Calculated properties

According to r2SCAN meta-GGA, an In atom (bonded to 5 O; 3.17 Å from the defect) at interstitial H (charge -1; as a hydroxyl; nearest metals Ga at 2.3 Å, Ga at 2.5 Å, In at 2.7 Å, In at 2.9 Å and Ga at 2.9 Å) in amorphous InGaZnO4 (cooled at 3 K/ps) (remark: such values missed their lab check, which had only other elements; a learned potential made the glass; it may ionize in a larger cell; metals trap two of the electrons, and in HSE06 such forms are almost never as stable as charge +1; includes a lasting rearrangement of the glass) has a quadrupole coupling C_Q of ¹¹⁵In of 333 MHz and a field-gradient asymmetry η of 0.66.

At the transition-state theory on rev-vdW-DF2//r²SCAN+rVV10 (no better than guessing on published processes) level, the initial uptake of tricarbonyl(2,3-dimethylbutadiene)ruthenium with no inhibitor on Si(100)-(2×1), with one H on each dimer atom versus methylated amorphous SiO2 (a model of SiOCH), with 2.8 Si-CH3 and 1.4 OH per nm² (partial pressure of the precursor: 10 Pa) (remark: this method missed its lab check on sticking probabilities; first steps on ideal surfaces, not a film's selectivity; one patch of a glass that a learned potential made; the slab may have a lower form; this approach missed its lab check on selectivity; uptake on SiOCH may be too low) shows a log10 of the uptake rate on H-terminated Si over that on SiOCH (150 °C) of -3.1.

According to harmonic transition-state theory on RPBE//rev-vdW-DF2, surface decomposition of CH₃C(CH₂)NH₂* to CH₂C(CH₂)NH₂* + H* on the Al termination of θ-CuAl₂(001) has a log10 of the forward rate constant in s⁻¹ (200 °C) of -0.3, a log10 of the forward rate constant in s⁻¹ (300 °C) of 2.2, a log10 of the forward rate constant in s⁻¹ (400 °C) of 3.9, a log10 of the backward rate constant in s⁻¹ (300 °C, per site at unit coverages) of 4.4 and a log10 of the reaction probability per collision from the gas (300 °C) of -9.0.

At the rev-vdW-DF2 level, the elementary step NH₃* + Cl* → NH₂* + HCl* on HfSi(210) with Si termination (b < c < a setting) (remark: this method missed its lab check; freeing the products takes more than this barrier; a reactant or product has no intact minimum) shows an activation barrier from the separately adsorbed reactants of 2.07 eV.

At the r²SCAN-D4//ωB97X-D3(BJ) level, the gas-phase dissociative electron attachment e⁻ + ScOBr → ScBr + O⁻ (remark: not checked against measurements; a ground state's spin is unsure) shows a thermochemical threshold energy at 0 K of 5.75 eV.

According to r²SCAN on r²SCAN+rVV10 geometries, a free-standing (100) slab of polar orthorhombic (Pca21) ZrO₂ with 6 cation layers (polar axis: c, adsorbed NH₃: 1 per face, cell area: 26 Å²) (remark: not checked against measurements) has a surface energy (mean of both faces, relative to the crystal and free NH3 at 0 K) of 0.9 J/m², an energy relative to the bulk monoclinic (P21/c) phase and free NH3 at 0 K of 278.2 meV per cation, an energy of the crystal that it was cut from relative to the bulk monoclinic (P21/c) phase of 50.0 meV per cation and an energy change from the bare film (per NH3 taken up, negative if favorable) of -1.048 eV.

At the rev-vdW-DF2//r²SCAN+rVV10 level, the reaction BH2* → BH* + H* (decomposition of an adsorbed fragment; the group's H moves to a surface Ge atom that is three or more bonds from its site, and its B atom bonds to a surface Ge atom that is bonded to its site) at the two atoms of one dimer (Ge-BH2 and Ge-H) on otherwise clean Ge(001)-2×1 under +1.5% in-plane strain (slab model with a 2.64 nm² lateral cell) (remark: r2SCAN+rVV10 missed its lab check on barriers; the surface rearranged as it relaxed) shows an activation barrier of 1.61 eV and a reverse barrier of 1.02 eV.

According to r²SCAN-D4/SMD//B3LYP-D4, the aqueous cleavage of the Si-N bond of Si(OH)2-NH in the ring Si(OH)2NH(SiH2NH) (a cluster model of silicon nitride) by F⁻ (3 extra explicit H2O, [etchant] = 1 M, associative pathway) (remark: this method missed its lab check; ωB97M-V's Si-N barriers are far below those from measured etch rates) has a Gibbs energy barrier at 25 °C (largest rise from the reactants or any minimum reached first) of 29.9 kJ/mol and a log10 of the Eyring rate per bond in s⁻¹ (25 °C, 1 mol/L of etchant) of 7.6.

According to r²SCAN+rVV10, (benzene)(1,3-cyclohexadiene)ruthenium adsorbed on OH-terminated amorphous HfO₂ (6.7 OH nm⁻²) (1.19 nm² of surface per supercell) (remark: one patch of a glass that a learned potential made) has a shortest distance from the molecule's H to the surface's Hf of 2.84 Å and a net Bader charge of the adsorbed molecule of 0.00 e.

According to CCSD(T)//ωB97X-D3(BJ), the gas-phase dissociative ionization e⁻ + WO2(OH) → WO(OH)⁺ + O + 2 e⁻ (remark: not checked against measurements) has a thermochemical threshold energy at 0 K of 15.30 eV.

According to ωB97M-V//ωB97X-D3(BJ), the gas-phase dissociative electron attachment e⁻ + AsH2(NEt2) → AsH2⁻ + NEt2 (remark: not checked against measurements) has a thermochemical threshold energy at 0 K of 0.99 eV.

According to RPBE//rev-vdW-DF2, the reaction H2* → 2 H* on Mo(321) precovered with 16.2 Si per nm² (1.11 nm² cell) (remark: not checked against measurements) has a reaction energy (each species adsorbed separately) of -0.19 eV.

At the HSE06 on r²SCAN+rVV10 geometries level, the tetragonal P42/nmc phase of HfO₂ with 25% Zr on cation sites, the dopants filling neighbouring cation planes one after another, planes normal to the polar phase's c axis (fully relaxed Hf₂₄Zr₈O₆₄ supercell) (remark: not checked against measurements) shows a highest filled level relative to the polar Pca21 phase's (aligned at the anions) of -0.19 eV and a lowest empty level relative to the polar Pca21 phase's (aligned at the anions) of 0.20 eV.

According to transition-state theory with Eckart tunneling on ωB97M-V//ωB97X-D3(BJ), the gas-phase reaction CoCp(CO) + SiH3OH → CoH(OSiH3)Cp(CO) (second reactant: a molecular model of a lone silanol, in its smallest model; surface modeled: silica) (remark: not checked against measurements; needs a change of spin, so may be far slower) has a log10 of the reaction probability per collision (100 °C, singlet path, high-pressure limit) of -19.6, a log10 of the reaction probability per collision (200 °C, singlet path, high-pressure limit) of -16.9, a log10 of the reaction probability per collision (300 °C, singlet path, high-pressure limit) of -15.1 and a log10 of the reaction probability per collision (400 °C, singlet path, high-pressure limit) of -13.8.

According to rev-vdW-DF2, AlCl3I adsorbed on Al-terminated γ-TiAl(110) (remark: some starts fell apart, so it may be short-lived) has a shortest bond from adsorbate Cl to surface Al of 2.56 Å, a shortest bond from adsorbate I to surface Al of 3.03 Å, a longest Al-Cl bond length within the adsorbate of 2.20 Å and a Al-I bond length within the adsorbate of 2.59 Å.

At the PBE0-D3(BJ)//ωB97X-D3(BJ) level, the ionizing electron–Zr(SiCl₃)Cl₃ collision producing ZrCl₃ + SiCl₃⁺ + 2e in the gas phase (remark: not checked against measurements) shows a thermochemical threshold energy at 0 K of 10.38 eV.

At the HSE06-D3(BJ)//r²SCAN+rVV10 level, the reaction Ti* + SiCl4(g) → [1 Si in Ti's place]* + TiCl4(g) at a top Ti atom (originally bonded to 5 O) on unmodified anatase TiO₂(101) (periodic surface cell, 1.55 nm² in area) (remark: not checked against measurements) shows a reaction energy of the conversion of 0.21 eV.

At the DFT-LDA level, an anatase TiO₂ supercell of 8 formula units with 4 Al and 4 Ta substituting for Ti (most stable of the configurations tested, unstressed P2/c structure, axes as in ideal anatase with a ≤ b) (remark: the same calculation in r2SCAN+rVV10 missed its lab check) shows a soft-mode frequency along a of 302 cm-1, a soft-mode frequency along b of 302 cm-1, a soft-mode frequency along c of 371 cm-1, a soft-mode share of the ionic permittivity along a of 0.17, a soft-mode share of the ionic permittivity along b of 0.17 and a soft-mode share of the ionic permittivity along c of 0.55.

According to HSE06 hybrid DFT, Re substitutional at the W site of freestanding single-layer 2H-WTe₂ (remark: a hybrid suits the metal reservoir poorly; a lower bound, as the guest's own compounds aren't counted; not checked against measurements) has a formation energy when neutral (W-rich, with Re from hcp Re) of 0.83 eV and a formation energy when neutral (Te-rich, with Re from hcp Re) of 0.44 eV.

At the scalar-relativistic r²SCAN level, an isolated pair of neutral Ne and W atoms (lowest electronic state found) shows a highest occupied orbital energy (2 Å apart) of -3.13 eV, a highest occupied orbital energy (2.2 Å apart) of -3.51 eV, a highest occupied orbital energy (2.4 Å apart) of -3.79 eV, a highest occupied orbital energy (2.6 Å apart) of -3.98 eV, a highest occupied orbital energy (2.8 Å apart) of -4.10 eV and a highest occupied orbital energy (3 Å apart) of -4.18 eV.

At the r2SCAN meta-GGA level, La_i in amorphous Ta₄N₅ (relaxed from the largest voids, site-averaged) (remark: a learned potential made the glass) shows a Bader charge of La (at the easiest hop's saddle) of 1.74 e, a Bader volume of La (at the easiest hop's saddle) of 18.9 Å³, a magnetic moment of La (at the easiest hop's saddle) of 0.0 μB and a distance from La to its nearest atom (at the easiest hop's saddle) of 2.37 Å.

At the RPBE on r²SCAN+rVV10 geometries level, single magnesium atom on free-standing graphene with a triple vacancy (remark: the same calculation in r2SCAN+rVV10 missed its lab check) shows a binding energy (at its deepest site, against the free atom, positive if bound) of 2.24 eV, an energy relative to the free atom (at the transition state for passing through) of -1.71 eV, an energy relative to an adatom on the pristine sheet (at its deepest site) of -2.29 eV and an energy relative to an adatom on the pristine sheet (at the transition state for passing through) of -1.76 eV.

According to DFT-LDA, Pca2_1 ZrO₂:(Y,Sc) with 3.12% Y and 3.12% Sc on the cation sublattice and 1.56% charge-compensating V_O on the O sublattice (stress-free, one Zr₃₀YScO₆₃ SQS, monodomain, 1 = long axis, 3 = polarization direction with fluorite as the nonpolar reference) (remark: not checked against measurements) has an elastic constant C44 of 80 GPa, an elastic constant C55 of 84 GPa and an elastic constant C66 of 117 GPa.

According to ωB97M-V/SMD//B3LYP-D4 with no outer waters, [Ni(CH₄N₂O)(H₂O)₅]²⁺(aq) (octahedral, triplet, ligand bound by 1 carbonyl O; ligand, in any protonation state: urea) has an intrinsic atomic orbital charge on Ni of 1.41 e, an intrinsic atomic orbital charge on the urea ligand of 0.10 e, a mean intrinsic atomic orbital charge per water ligand of 0.10 e, an intrinsic atomic orbital charge on the most positive H of 0.438 e and a spin population on Ni of 1.78.